DFT results

BaMg4Zn4 in P42/nmc by DFT-r2SCAN → dip position in the reflection spectrum 580 nm, reflectivity at the bottom of the spectral dip 65 %
EuIr2Si2 in I4/mmm by DFT-r2SCAN → maximum local spin magnetic moment μ_spin within a sphere 6.68 μ_B
MgHBr in Pbca by r²SCAN+rVV10 → intralayer electron effective mass 0.47 m_e, conduction-band density-of-states effective mass 1.4 m_e, effective density of states for electrons at T = 300 K 4.1e+19 cm^-3, energy offset of the second conduction band from the first 0.32 eV, hole effective mass mh* 1.7 m_e, hole eff. mass (in-plane) 1.3 m_e
Rb8I4Br3Cl in R-3m by r²SCAN+rVV10 → ⟨V_Bader⟩(Rb) 30.1 Å3, ⟨V_Bader⟩(I) 62.5 Å3, ⟨V_Bader⟩(Br) 49.5 Å3, ⟨V_Bader⟩(Cl) 43.2 Å3
C16H13Cl2P in No. 2 by r²SCAN+rVV10 shifted to the HSE06 gap → n(589 nm) at 22° from the a axis 1.67, refractive index at 589 nm for light polarized at 37° to b 1.92, RI at 589 nm (49° from the c axis) 2.55
Hf3Nb2Ga3 in P63/mcm by DFT-r2SCAN → dip position in the reflection spectrum 740 nm, reflectivity at the bottom of the spectral dip 52 %
AuNi2Y6 in No. 71 by DFT-r2SCAN → ΔHf -0.38 eV per atom
PdAs in Pnma by DFT-r2SCAN → ΔHf -0.29 eV per atom
PaAgNa2Br8 in No. 10 by r²SCAN+rVV10 shifted to the HSE06 gap → n(589 nm) at 37° from the a axis 1.94, RI at 589 nm (41° from the c axis) 2.00, index of refraction along b at a wavelength of 589 nm 2.18
In2Mg4N in No. 141 by DFT-r2SCAN → absorption cross section per unit volume of a small sphere in water from 400 to 700 nm 9.6 μm²/μm³, absorption cross section per unit volume of a small sphere in water from 700 to 1350 nm 4.4 μm²/μm³
Fe2TiZr in No. 225 by DFT-r2SCAN → electron occupation of the 4d subshell per zirconium atom 3.3, band center ε_4d − EF of occupied Zr states -2.21 eV, electron occupation of the 3d subshell per titanium atom 2.9, band center ε_3d − EF of occupied Ti states -1.69 eV, electron occupation of the 3d subshell per iron atom 6.8, band center ε_3d − EF of occupied Fe states -1.98 eV
Au3Pd4Zr in No. 139 by DFT-r2SCAN → worst-axis ρ0λ 28.4 ×10⁻¹⁶ Ω m²
Re2Rb3O8 in No. 166 by DFT-r2SCAN → unsigned on-site spin magnetic moment (Re, w/ SOC) 0.17 μ_B, total spin mag. moment incl. SO coupling 0.97 μB per formula unit
ScCuAgF6 in No. 15 by r²SCAN shifted to the HSE06 gap → photon energy at which the direct absorption coefficient reaches 1 μm⁻¹ 3.48 eV, computed offset of the absorption onset above the band gap 0.00 eV, photon energy at which the direct absorption coefficient reaches 10 μm⁻¹ 3.50 eV, direct contribution to the absorption coefficient at 589 nm 0.00 per μm, photovoltaic efficiency limit of a 0.5 μm film from direct optical transitions 1.1 %
C16H22Cl2N2O6PdS2 in No. 2 by r²SCAN+rVV10 → hole effective mass mh* at 9° from [010] 12 m_e, hole effective mass at 10° from the a* axis 35 m_e
Ga4YLa3 in No. 123 by DFT-r2SCAN → CIE L* 83, color coordinate a* -2, b* coordinate in CIELAB colour space 0.00, C* (CIELAB color) 2